Simulation summary

Formula, Symmetry, Case, Theory, Result
Sr2GeO4 (strontium orthogermanate), "P21/c, #14", electrons, r2SCAN + SOC, Seebeck coefficient at 600 K (doping 1e+18 per cm³) -469 μV/K; Seebeck coefficient at 600 K (doping 1e+19 per cm³) -274 μV/K; Seebeck coefficient at 600 K (doping 1e+20 per cm³) -107 μV/K
MgSnN2 (magnesium tin nitride), "I-42d, #122", holes, r2SCAN + SOC, Seebeck coefficient at 600 K (doping 1e+18 per cm³) 778 μV/K; Seebeck coefficient at 600 K (doping 1e+19 per cm³) 580 μV/K; Seebeck coefficient at 600 K (doping 1e+20 per cm³) 382 μV/K; Seebeck coefficient at 600 K (doping 1e+21 per cm³) 192 μV/K